First-principles data

| crystal | symmetry | system | theory | cell volume per atom [A^3/atom] |
|---|---|---|---|---|
| BiGd₄SbO₄ | Pmmn | (2,2) superlattice | HSE | 20.6 |
| ZnAuAgGeTe₄ | I-4 | (1,1) superlattice | PET-OMat-S (machine-learned potential) | 31.2 |